First-principles data

The (100) surface of β-silver aluminate (O-terminated, with AgAl beneath) was studied in DFT-r2SCAN, where its position of filled surface states above the valence band edge equals 0.69 eV and its direction-averaged surface stress (tensile positive) equals 0.1 N/m.
Within r2SCAN+U, the (10-12) surface of NiAs2O6 in #162 (O-terminated, with As beneath) is found to have a position of filled surface states above the valence band edge of 0.68 eV and a direction-averaged surface stress (tensile positive) of 1.4 N/m.
Within DFT-r2SCAN, the (10-10) surface of trigonal yttrium oxysulfide (terminated by a half layer of S, with YO beneath) is found to have a position of filled surface states above the valence band edge of 0.28 eV and a direction-averaged surface stress (tensile positive) of 0.0 N/m.
Within r2SCAN+U, the (210) surface of schafarzikite-type MnSb2O4 (terminated by a half layer of Mn, with SbO2 beneath) is found to have a position of filled surface states above the valence band edge of 0.27 eV, a surface LUMO depth below the bulk conduction band minimum of 0.13 eV and a direction-averaged surface stress (tensile positive) of 0.3 N/m.
The (10-10) surface of Ca3Al3NbSi2O14 in #150 (O-terminated, with Ca beneath) was studied in DFT-r2SCAN, where its position of filled surface states above the valence band edge equals 1.10 eV and its direction-averaged surface stress (tensile positive) equals -1.7 N/m.
The (100) surface of barium magnesium fluoride in #36 (BaMgF4-terminated, with BaMgF4 beneath) was studied in DFT-r2SCAN, where its position of filled surface states above the valence band edge equals 0.44 eV and its direction-averaged surface stress (tensile positive) equals 1.0 N/m.
Within r2SCAN+rVV10, the (112) surface of BaSnS3 in Pnma (ending in half a plane of S over half a plane of S and 2 S) is found to have a position of filled surface states above the valence band edge of 0.28 eV and a direction-averaged surface stress (tensile positive) of 0.8 N/m.
Within DFT-r2SCAN, the (101) surface of t-hafnium oxide (O-terminated, with O and 2 Hf beneath) is found to have a position of filled surface states above the valence band edge of 0.25 eV and a direction-averaged surface stress (tensile positive) of 4.0 N/m.